First-principles data

pristine TiN (100) facet, surface Ti atom (bonded to H and 5 N; 0.1 Å above the adsorbate-free surface's top heavy atom) beside reacted HCl (split into Cl (on Ti) and H (on Ti)), areal coverage of 0.86 per square nanometer; r2SCAN on r2SCAN+rVV10 geometries (remark: other products may be lower); ground-state Bader charge of Ti 1.89 e; Bader charge on core-ionised Ti, counting the hole's positive charge 1.50 e
bare, unpassivated (001) surface of the C54 polymorph of TiSi2, surface Ti atom (bonded to 8 Si, and to C of the adsorbate; level with the adsorbate-free surface's top heavy atom) beside reacted octafluorocyclobutane (split into F (on Ti), C4F5 (on Ti) and 2 × F (on Si and Ti)), areal coverage of 0.64 per square nanometer; r2SCAN on r2SCAN+rVV10 geometries (remark: the thin slab distorts; the surface is metastable, as it has a lower form; other products may be lower); ground-state Bader charge of Ti 1.40 e; Bader charge on core-ionised Ti, counting the hole's positive charge 0.99 e
one Ti atom on free-standing monolayer 1H-MoS2 with a vacancy of one Mo and all its six S neighbours, where it lands; r2SCAN+rVV10; Bader effective charge of Ti, positive for electron loss 1.39 e; local magnetic moment on the Ti atom from Hirshfeld partitioning 0.23 Bohr magnetons; total magnetic moment 2 Bohr magnetons; minimum Ti–S distance 2.41 Å; minimum Ti–Mo distance 2.89 Å
junction of amorphous HfO2 and amorphous SiO2 between TiN(001) slabs with its oxygen content raised by 1.7 atoms per square nanometer, Ti atom (bonded to 1 O at 2.05 Å and 5 N at 2.06 to 2.15 Å; in the electrode's outer plane against the amorphous HfO2) in a stack; r2SCAN meta-GGA (remark: one small model of the interface); ground-state Bader charge of Ti 1.94 e
hydroxyl-covered anatase TiO2(001) with a terminal OH density of 4.7 × 10¹⁴ cm⁻², surface Ti atom (bonded to 5 O, and to S of the adsorbate; 1.6 Å below the adsorbate-free surface's top heavy atom) beside intact adsorbed EtSH, areal coverage of 0.78 per square nanometer; r2SCAN on r2SCAN+rVV10 geometries (remark: the real surface's full reconstruction is left out); ground-state Bader charge of Ti 2.29 e; Bader charge on core-ionised Ti, counting the hole's positive charge 2.07 e
gallium phosphide GaP [#216], substitutional Ti on the Ga site at the (111) intrinsic stacking fault, net charge +1 e; r2SCAN (VASP); net atomic charge of Ti from Bader analysis, site nearest the fault plane 1.6 e; d_min(Ti–P) at the site closest to the fault plane 2.397 Å; off-center displacement of Ti at the site closest to the fault plane 0.03 Å; titanium Bader net charge away from the fault (bulk-like site) 1.6 e; distance from Ti to its nearest P neighbor in the bulk-like region far from the fault 2.393 Å; off-site shift Δr(Ti) at a site remote from the fault 0.00 Å
zirconium nitride ZrN [#225], titanium diffusing by the vacancy mechanism, on the Zr sublattice, in a pair with one Zr vacancy; r2SCAN meta-GGA; Bader charge on Ti at the saddle point 1.57 e; Ti magnetic moment at the saddle point 0.0 Bohr magnetons; saddle-point relaxation volume 0.6 Å³; minimum Ti-N distance at the transition state 2.06 Å; minimum Ti-Zr distance at the transition state 2.67 Å
pristine NiAl (110) facet, Ti atom (bonded to 4 O, and to Ni of the surface) of intact adsorbed Ti(OMe)4, areal coverage of 1.08 per square nanometer; r2SCAN on r2SCAN+rVV10 geometries; ground-state Bader charge of Ti 1.97 e; Bader charge on core-ionised Ti, counting the hole's positive charge 1.60 e; core-hole-induced increase in the adsorbate's Bader electron count (overestimates CT) 1.20
strontium titanium oxide SrTiO3 [#221], cubic perovskite structure; r2SCAN meta-GGA; Bader charge of Ti (on the site beside 6 O) 2.33 e; Bader charge of O (on the site beside 2 Ti) -1.32 e; Bader charge of Sr (on the site beside 12 O) 1.62 e
bare Mo(110), Ti atom (bonded to 4 Cl, and to 2 Mo of the surface) of intact adsorbed TiCl4, coverage 0.89 per nm²; r2SCAN on r2SCAN+rVV10 geometries (remark: partly dissociated, with a bond stretched by over 18%; at best metastable, as a reacted form is lower); ground-state Bader charge of Ti 1.39 e; Bader charge on core-ionised Ti, counting the hole's positive charge 1.03 e; core-hole-induced increase in the adsorbate's Bader electron count (overestimates CT) 1.27
NiSi [Pnma], Ti on Si's site; r2SCAN meta-GGA; QTAIM atomic charge q(Ti) 1.45 e; Ti magnetic moment 0.0 Bohr magnetons; relaxation volume 3.6 Å³; minimum Ti-Ni distance 2.35 Å; minimum Ti-Si distance 2.72 Å
m-phase ZrO2(010) film between TiN(001) contacts with 5.5 added oxygen atoms per square nanometer, Ti atom (bonded to 1 O at 2.05 Å and 5 N at 2.08 to 2.15 Å; bonded to the added O; 4.2 Å into the electrode from the electrode's outer plane) at interstitial O (2.4 Å into the electrode from the electrode's outer plane) in a stack; r2SCAN meta-GGA (remark: one small model of the interface; includes a wider rearrangement of the stack; atoms move off their sites); ground-state Bader charge of Ti 1.87 e
amorphous Ta2O5 with 4.7 OH groups/nm², Ti atom (in C6H18N3Ti; bonded to 3 N, and to 3 O of the surface) of the adsorbed product of the step O-H* + Ti(NMe2)4 → O-Ti(NMe2)3* + HNMe2, areal coverage of 0.79 per square nanometer; r2SCAN on r2SCAN+rVV10 geometries (remark: one small patch, and a learned potential made the glass; the surface is metastable, as it has a lower form; the product may have lower forms); ground-state Bader charge of Ti 2.13 e; Bader charge on core-ionised Ti, counting the hole's positive charge 1.86 e; core-hole-induced increase in the adsorbate's Bader electron count (overestimates CT) 0.29
tungsten nitride W2N [#141], titanium dopant on a tungsten site (Ti_{W}); r2SCAN meta-GGA; QTAIM atomic charge q(Ti) 1.45 e; Ti magnetic moment 0.0 Bohr magnetons; relaxation volume -0.1 Å³; minimum Ti-N distance 2.08 Å
Ti_Ta substitutional defect in amorphous TaN, averaged over the different sites; r2SCAN meta-GGA (remark: a learned potential made the glass); Bader effective charge of Ti, positive for electron loss 1.64 e; QTAIM atomic volume of Ti 9.0 Å³; μ(Ti) 0.0 Bohr magnetons; distance from Ti to its nearest neighbor 2.02 Å